Computed values

crystal & system & functional & remark & result \\
\hline
(CH3)3CN-elimination step of adsorbed Mo((CH3)3CN)2(N(CH3)2)2 on Mo(110) at an Al areal density of 14.3 nm⁻², yielding Mo((CH3)3CN)(N(CH3)2)2* and (CH3)3CN* & 1.75 nm² cell & optB88-vdW//rev-vdW-DF2 & the same calculation in rev-vdW-DF2 missed its lab check on clean surfaces' barriers; the saddle has no imaginary mode on a rigid slab & activation energy (Ea) relative to the adsorbed reactant state 0.55 eV; Ea,app (from the gas-phase reactant) -1.66 eV; coverage-induced shift of the transition-state energy from its clean-surface value, both relative to the gas phase 2.58 eV \\
transformation of surface-bound Hf(NH2)F4 into surface-bound Hf(HF)(NH)F3 on the hafnium/nitrogen-terminated (100) face of HfN & - & r2SCAN+rVV10//rev-vdW-DF2 & the same calculation in rev-vdW-DF2 missed its lab check & activation energy (Ea) relative to the adsorbed reactant state 2.57 eV \\
ligand dissociation Co(acac)* → Co* + acac* on the Co/Si termination of CoSi2(110) & acac: acetylacetonate & rev-vdW-DF2 & this method missed its lab check; the barrier may be too low, as DFT didn't follow the whole path & activation energy (Ea) relative to the adsorbed reactant state 0.66 eV \\